{"formula": "CsTaF6", "sg": "Fm-3m", "xc": "DFT-PBE", "crystal density [g/cm³]": 2.89, "decomposition energy ΔEd (compound minus competing phases) [meV per atom]": 2, "cohesive energy of the solid [eV atom⁻¹]": 5.27}
{"formula": "BiMnO(AsO4)", "sg": "P-1", "xc": "r²SCAN+U", "crystal density [g/cm³]": 6.25, "decomposition energy ΔEd (compound minus competing phases) [meV per atom]": -31}
{"formula": "Cs2MnS2", "sg": "Ibam", "xc": "DFT-PBE", "crystal density [g/cm³]": 3.84, "cohesive energy of the solid [eV atom⁻¹]": 3.31}
{"formula": "Rb2PtSe2", "sg": "Immm", "xc": "r²SCAN+rVV10", "crystal density [g/cm³]": 6.06, "decomposition energy ΔEd (compound minus competing phases) [meV per atom]": -93, "cohesive energy of the solid [eV atom⁻¹]": 3.69}
{"formula": "SbONCl8", "sg": "P1", "xc": "r²SCAN+D4", "crystal density [g/cm³]": 2.39, "decomposition energy ΔEd (compound minus competing phases) [meV per atom]": 11}
{"formula": "RbAs2F7", "sg": "C2/m", "xc": "DFT-r2SCAN", "crystal density [g/cm³]": 3.59, "decomposition energy ΔEd (compound minus competing phases) [meV per atom]": 22, "cohesive energy of the solid [eV atom⁻¹]": 3.70}
{"formula": "CsAlF3", "sg": "Fm-3m", "xc": "DFT-r2SCAN", "crystal density [g/cm³]": 4.09, "decomposition energy ΔEd (compound minus competing phases) [meV per atom]": 310, "cohesive energy of the solid [eV atom⁻¹]": 4.41}
{"formula": "orthorhombic TaNi3", "xc": "DFT-r2SCAN", "crystal density [g/cm³]": 12.36, "cohesive energy of the solid [eV atom⁻¹]": 5.82, "DOS at EF [per eV per atom]": 0.59}
{"formula": "Cs2AgCoF6", "sg": "Fm-3m", "xc": "DFT-r2SCAN", "crystal density [g/cm³]": 5.35, "cohesive energy of the solid [eV atom⁻¹]": 3.83}
{"formula": "CoSI", "sg": "F-43m", "xc": "r²SCAN+rVV10", "crystal density [g/cm³]": 5.40, "decomposition energy ΔEd (compound minus competing phases) [meV per atom]": 81, "cohesive energy of the solid [eV atom⁻¹]": 3.48}
{"formula": "Rb2TlTaS4", "sg": "I-42m", "xc": "r²SCAN+rVV10", "crystal density [g/cm³]": 4.70, "decomposition energy ΔEd (compound minus competing phases) [meV per atom]": 27, "cohesive energy of the solid [eV atom⁻¹]": 4.32}
{"formula": "ZrCu2Al3", "sg": "P6/mmm", "xc": "DFT-r2SCAN", "crystal density [g/cm³]": 5.40, "cohesive energy of the solid [eV atom⁻¹]": 4.38, "DOS at EF [per eV per atom]": 0.40}